Computed values

Formula; Symmetry; Functional; Formation enthalpy [eV atom⁻¹]
tetragonal Fe2Co3Cu3; #115; PBEsol; 0.11